DFT results

According to r2SCAN + transition-state theory with a kT/h prefactor, V_O near the a-Al2O3/a-InGaZnO4 interface (2.0 Å into the amorphous Al2O3 from interface 1, total charge +1, reaction: H in the O vacancy → the vacancy + H on a nearby anion) (remark: one path at one site in one model; not checked against measurements) has a lg(k_f/s⁻¹), ZPE-corrected, at 125 °C of -15.0 and a lg(k_f/s⁻¹), ZPE-corrected, at 400 °C of -3.3. At the HSE06 + transition-state theory with a kT/h prefactor level, a near-interface Si dangling bond with three O back-bonds at SiO2/Si-strained Si0.75Ge0.25(001) (3.6 Å into the amorphous SiO2 from interface 2, total charge 0, reaction: Si-H + HCl → Si-Cl + H2) (remark: one path at one site in one model; not checked against measurements) shows a lg(k_f/s⁻¹), ZPE-corrected, at 125 °C of -7.1, a lg(k_f/s⁻¹), ZPE-corrected, at 400 °C of 1.3, a log10 of the backward rate constant in s⁻¹, including ZPE correction, at 125 °C of -13.0 and a log10 of the backward rate constant in s⁻¹, including ZPE correction, at 400 °C of -2.2. At the r2SCAN + transition-state theory with a kT/h prefactor level, an O₂Si≡Si• centre near the SiO2/Si(001) interface, model 2 (0.9 Å into the amorphous SiO2 from interface 1, total charge +1, reaction: Si-H + H in a bond of the channel → bare Si + H2) (remark: one path at one site in one model; the bonds that change differ from those named; the same calculation in HSE06 missed its lab check) shows a lg(k_f/s⁻¹), ZPE-corrected, at 125 °C of -2.8 and a lg(k_f/s⁻¹), ZPE-corrected, at 400 °C of 3.8. At the r2SCAN + transition-state theory with a kT/h prefactor level, V_O near the a-Al2O3/a-SiO2 interface (0.5 Å into the amorphous SiO2 from interface 1, total charge +1, reaction: H in the O vacancy → the vacancy + H on a nearby anion) (remark: one path at one site in one model; more than one step, with one saddle converged; not checked against measurements) shows a lg(k_f/s⁻¹), ZPE-corrected, at 125 °C of -11.2 and a lg(k_f/s⁻¹), ZPE-corrected, at 400 °C of -1.1. At the r2SCAN+rVV10 + transition-state theory with a kT/h prefactor level, V_O near the a-SiO2/a-InGaZnO4 interface (0.1 Å into the amorphous SiO2 from interface 2, total charge 0, reaction: the O vacancy + H2 → 2 H on its cations) (remark: one path at one site in one model; not checked against measurements) shows a lg(k_f/s⁻¹), ZPE-corrected, at 125 °C of -3.9, a lg(k_f/s⁻¹), ZPE-corrected, at 400 °C of 3.2, a log10 of the backward rate constant in s⁻¹, including ZPE correction, at 125 °C of -15.2 and a log10 of the backward rate constant in s⁻¹, including ZPE correction, at 400 °C of -3.5. At the r2SCAN + transition-state theory with a kT/h prefactor level, a regular Si-O bond near the interface of Si4O5N2 on Si(001) (0.7 Å into the Si from interface 1, total charge 0, reaction: Si-O + H2 → Si-H + H-O) (remark: one path at one site in one model; not checked against measurements) shows a lg(k_f/s⁻¹), ZPE-corrected, at 125 °C of -2.2, a lg(k_f/s⁻¹), ZPE-corrected, at 400 °C of 4.2, a log10 of the backward rate constant in s⁻¹, including ZPE correction, at 125 °C of -1.2 and a log10 of the backward rate constant in s⁻¹, including ZPE correction, at 400 °C of 4.8. According to r2SCAN + transition-state theory with a kT/h prefactor, intact Al–O bond near the amorphous Al2O3/amorphous In3GaZn2O8 interface (0.0 Å into the amorphous Al2O3 from interface 1, total charge 0, reaction: among the atoms of Al-O + HF, a step that breaks Zn-O, Zn-O, O-H, O-Al and Al-O and forms Ga-O, Zn-O, Zn-O, Zn-O, O-H and Al-O) (remark: one path at one site in one model; a more direct path may be much lower; may include a change elsewhere in the stack; not checked against measurements) has a lg(k_f/s⁻¹), ZPE-corrected, at 125 °C of 6.9, a lg(k_f/s⁻¹), ZPE-corrected, at 400 °C of 9.6, a log10 of the backward rate constant in s⁻¹, including ZPE correction, at 125 °C of 4.4 and a log10 of the backward rate constant in s⁻¹, including ZPE correction, at 400 °C of 8.1. At the HSE06 + transition-state theory with a kT/h prefactor level, nitrogen vacancy near the interface of (1-100)-oriented GaN with SiO2 (1.7 Å into the GaN from interface 1, total charge +2, reaction: H in the N vacancy → the vacancy + H on a nearby anion) (remark: one path at one site in one model; not checked against measurements) shows a lg(k_f/s⁻¹), ZPE-corrected, at 125 °C of -8.0, a lg(k_f/s⁻¹), ZPE-corrected, at 400 °C of 0.8, a log10 of the backward rate constant in s⁻¹, including ZPE correction, at 125 °C of -6.5 and a log10 of the backward rate constant in s⁻¹, including ZPE correction, at 400 °C of 1.7. According to r2SCAN + transition-state theory with a kT/h prefactor, a regular O atom near the interface of amorphous HfO2 on amorphous InGaZnO4 (4.1 Å into the amorphous InGaZnO4 from interface 2, total charge +1, reaction: O-H → H on another O, sought towards the channel's middle) (remark: one path at one site in one model; not checked against measurements) has a lg(k_f/s⁻¹), ZPE-corrected, at 125 °C of 4.6 and a lg(k_f/s⁻¹), ZPE-corrected, at 400 °C of 8.2. According to HSE06 + transition-state theory with a kT/h prefactor, a Ge dangling bond back-bonded to three Ge atoms near the GeO2/Ge(001) interface (1.5 Å into the Ge from interface 2, total charge +1, reaction: Ge-H → bare Ge + H in a nearby bond) (remark: one path at one site in one model; more than one step, with one saddle converged; a carrier stays in the bands, so the reacting atoms have another charge; not checked against measurements) has a lg(k_f/s⁻¹), ZPE-corrected, at 125 °C of -8.6 and a lg(k_f/s⁻¹), ZPE-corrected, at 400 °C of 0.4. At the HISS + transition-state theory with a kT/h prefactor level, host-network oxygen near the interface of a-InGa3Zn2O8 covered by a-Al2O3 (2.8 Å into the amorphous InGa3Zn2O8 from interface 2, total charge +1, reaction: O-H → H on another O, sought towards the channel's middle) (remark: one path at one site in one model; not checked against measurements) shows a lg(k_f/s⁻¹), ZPE-corrected, at 125 °C of 9.6 and a lg(k_f/s⁻¹), ZPE-corrected, at 400 °C of 11.2. According to HISS + transition-state theory with a kT/h prefactor, a Si dangling bond back-bonded to three Si atoms near the Si2N2O/Si(001) interface (1.0 Å into the Si from interface 2, total charge 0, reaction: Si-H + H′2 → Si-H′ + HH′) (remark: one path at one site in one model; the same calculation in HSE06 missed its lab check) has a lg(k_f/s⁻¹), ZPE-corrected, at 125 °C of -12.8, a lg(k_f/s⁻¹), ZPE-corrected, at 400 °C of -2.1, a log10 of the backward rate constant in s⁻¹, including ZPE correction, at 125 °C of -12.8 and a log10 of the backward rate constant in s⁻¹, including ZPE correction, at 400 °C of -2.1. According to r2SCAN + transition-state theory with a kT/h prefactor, oxygen vacancy near the interface of (0001)-oriented GaN with Al2O3 (0.8 Å into the amorphous Al2O3 from interface 1, the Ga face, (0001), of GaN against Al2O3, total charge +1, reaction: H in the O vacancy → the vacancy + H on a nearby anion) (remark: one path at one site in one model; not checked against measurements) has a lg(k_f/s⁻¹), ZPE-corrected, at 125 °C of -17.8 and a lg(k_f/s⁻¹), ZPE-corrected, at 400 °C of -5.0. At the HSE06 + transition-state theory with a kT/h prefactor level, an O vacancy near the interface of amorphous Al2O3 on amorphous InGaZn4O7 (1.3 Å into the amorphous Al2O3 from interface 2, total charge +1, reaction: H in the O vacancy → the vacancy + H on a nearby anion) (remark: one path at one site in one model; not checked against measurements) shows a lg(k_f/s⁻¹), ZPE-corrected, at 125 °C of -8.9 and a lg(k_f/s⁻¹), ZPE-corrected, at 400 °C of 0.3. At the RPBE + transition-state theory with a kT/h prefactor level, a near-interface dangling-bond defect on a Si atom bonded to three C atoms, in SiO2 on the polar (0001)/(000-1) surfaces of 4H-SiC (0.8 Å into the 4H-SiC from interface 1, the Si face, (0001), of 4H-SiC against SiO2, total charge 0, reaction: Si• + H2O → Si-OH + H) (remark: one path at one site in one model; the released atom ends up bonded, not free; not checked against measurements) shows a lg(k_f/s⁻¹), ZPE-corrected, at 125 °C of -4.4, a lg(k_f/s⁻¹), ZPE-corrected, at 400 °C of 2.9, a log10 of the backward rate constant in s⁻¹, including ZPE correction, at 125 °C of -17.4 and a log10 of the backward rate constant in s⁻¹, including ZPE correction, at 400 °C of -4.8. At the r2SCAN + transition-state theory with a kT/h prefactor level, a regular Hf-O bond near the interface of monoclinic HfO2(001) on amorphous SiO2 (0.3 Å into the monoclinic HfO2 from interface 1, total charge 0, reaction: Hf-O + H2O → Hf-OH + H-O) (remark: one path at one site in one model; not checked against measurements) shows a lg(k_f/s⁻¹), ZPE-corrected, at 125 °C of -3.8, a lg(k_f/s⁻¹), ZPE-corrected, at 400 °C of 3.2, a log10 of the backward rate constant in s⁻¹, including ZPE correction, at 125 °C of 3.5 and a log10 of the backward rate constant in s⁻¹, including ZPE correction, at 400 °C of 7.6. According to r2SCAN + transition-state theory with a kT/h prefactor, an N dangling bond (backed by three Ga) near the interface of Si3N4 on the polar faces of GaN (0.8 Å into the GaN from interface 2, the N face, (000-1), of GaN against Si3N4, total charge 0, reaction: N-H + H′2 → N-H′ + HH′) (remark: one path at one site in one model; more than one step, with one saddle converged; not checked against measurements) has a lg(k_f/s⁻¹), ZPE-corrected, at 125 °C of -7.4, a lg(k_f/s⁻¹), ZPE-corrected, at 400 °C of 1.2, a log10 of the backward rate constant in s⁻¹, including ZPE correction, at 125 °C of -7.4 and a log10 of the backward rate constant in s⁻¹, including ZPE correction, at 400 °C of 1.2. According to r2SCAN + transition-state theory with a kT/h prefactor, a near-interface Ge dangling-bond defect backed by one Ge and two Si at SiO2 on relaxed Si0.5Ge0.5(001) (0.9 Å into the Si0.5Ge0.5 from interface 1, total charge 0, reaction: Ge• + HF → Ge-F + H) (remark: one path at one site in one model; the released atom ends up bonded, not free; not checked against measurements) has a lg(k_f/s⁻¹), ZPE-corrected, at 125 °C of 0.3 and a lg(k_f/s⁻¹), ZPE-corrected, at 400 °C of 5.7. At the HISS + transition-state theory with a kT/h prefactor level, V_O near the a-HfO2/a-In2O3 interface (5.4 Å into the amorphous HfO2 from interface 1, total charge +1, reaction: H in the O vacancy → the vacancy + H on a nearby anion) (remark: one path at one site in one model; an end point may not be fully relaxed; not checked against measurements) shows a lg(k_f/s⁻¹), ZPE-corrected, at 125 °C of -18.6 and a lg(k_f/s⁻¹), ZPE-corrected, at 400 °C of -5.5. According to r2SCAN + transition-state theory with a kT/h prefactor, an O vacancy near the interface of amorphous HfO2 on amorphous In3GaZn2O8 (0.8 Å into the amorphous HfO2 from interface 1, total charge +2, reaction: H in the O vacancy + H on a nearby anion → the vacancy + H2) (remark: one path at one site in one model; the reactants have a lower arrangement; not checked against measurements) has a lg(k_f/s⁻¹), ZPE-corrected, at 125 °C of 10.8 and a lg(k_f/s⁻¹), ZPE-corrected, at 400 °C of 11.9. At the r2SCAN + transition-state theory with a kT/h prefactor level, a silicon dangling bond with three silicon back bonds near the interface of HfO2 on SiO2/Si(001) (0.6 Å into the Si from interface 4, the lower (001) face of Si against SiO2, total charge 0, reaction: Si-F + H2O → Si-OH + HF) (remark: one path at one site in one model; not checked against measurements) shows a lg(k_f/s⁻¹), ZPE-corrected, at 125 °C of -3.3, a lg(k_f/s⁻¹), ZPE-corrected, at 400 °C of 3.6, a log10 of the backward rate constant in s⁻¹, including ZPE correction, at 125 °C of 0.4 and a log10 of the backward rate constant in s⁻¹, including ZPE correction, at 400 °C of 5.8. At the r2SCAN + transition-state theory with a kT/h prefactor level, V_O near the a-ZrO2/a-SiO2 interface (1.2 Å into the amorphous ZrO2 from interface 1, total charge +2, reaction: H in the O vacancy + H on a nearby anion → the vacancy + H2) (remark: one path at one site in one model; an end point may not be fully relaxed; not checked against measurements) shows a lg(k_f/s⁻¹), ZPE-corrected, at 125 °C of 7.7, a lg(k_f/s⁻¹), ZPE-corrected, at 400 °C of 10.1, a log10 of the backward rate constant in s⁻¹, including ZPE correction, at 125 °C of -2.8 and a log10 of the backward rate constant in s⁻¹, including ZPE correction, at 400 °C of 3.8. At the RPBE + transition-state theory with a kT/h prefactor level, an Al dangling bond (backed by three N) near the interface of Si3N4 on the polar faces of Al0.25Ga0.75N (0.7 Å into the Al0.25Ga0.75N from interface 1, the metal face, (0001), of Al0.25Ga0.75N against Si3N4, total charge 0, reaction: Al• + H2 → Al-H + H) (remark: one path at one site in one model; the H2 is bound to the site; the released atom ends up bonded, not free; not checked against measurements) shows a lg(k_f/s⁻¹), ZPE-corrected, at 125 °C of 6.2, a lg(k_f/s⁻¹), ZPE-corrected, at 400 °C of 9.2, a log10 of the backward rate constant in s⁻¹, including ZPE correction, at 125 °C of -0.6 and a log10 of the backward rate constant in s⁻¹, including ZPE correction, at 400 °C of 5.2. According to HISS + transition-state theory with a kT/h prefactor, an O vacancy near the interface of amorphous Al2O3 on the (001) surface of bixbyite In2O3 (1.9 Å into the amorphous Al2O3 from interface 1, total charge +1, reaction: H in the O vacancy → the vacancy + H on a nearby anion) (remark: one path at one site in one model; not checked against measurements) has a lg(k_f/s⁻¹), ZPE-corrected, at 125 °C of -16.3, a lg(k_f/s⁻¹), ZPE-corrected, at 400 °C of -4.2, a log10 of the backward rate constant in s⁻¹, including ZPE correction, at 125 °C of 9.9 and a log10 of the backward rate constant in s⁻¹, including ZPE correction, at 400 °C of 11.4. According to HISS + transition-state theory with a kT/h prefactor, V_O near the a-HfO2/a-InGa3Zn2O8 interface (0.7 Å into the amorphous InGa3Zn2O8 from interface 2, total charge +2, reaction: H in the O vacancy + H on a nearby anion → the vacancy + H2) (remark: one path at one site in one model; the reactants have a lower arrangement; the start differs between HSE06 and r2SCAN; not checked against measurements) has a lg(k_f/s⁻¹), ZPE-corrected, at 125 °C of 2.6 and a lg(k_f/s⁻¹), ZPE-corrected, at 400 °C of 7.1.